Simulation summary

diamond-cubic Ge, S–vacancy pair (S$_\text{Ge}$–V$_\text{Ge}$), at the measured lattice, charge 0, atom: Ge with 3 Ge at 2.49 to 2.50 Å, 2.0 Å from the defect / HSE06 ΔSCF on r²SCAN geometries (remark: such values missed their lab check; the ground state's spin is unsure; one k-point can split like atoms by about 0.3 eV) / Ge 2p core-level binding energy shift from the defect-free crystal: -0.80 eV